- bare Ir(111), surface Ir atom (bonded to 9 Ir, and to C of the adsorbate; 0.3 Å above the adsorbate-free surface's top heavy atom; one of 2 alike) beside reacted Mo(CO)6 (split into C4MoO4 (on Ir) and 2 × CO (on Ir)), coverage 0.98 per nm²: r²SCAN+rVV10 (remark: other products may be lower) shortest Ir–Ir bond length 2.72 Å, max. Ir-Ir bond distance 2.90 Å, Ir–C bond length to the adsorbate 1.83 Å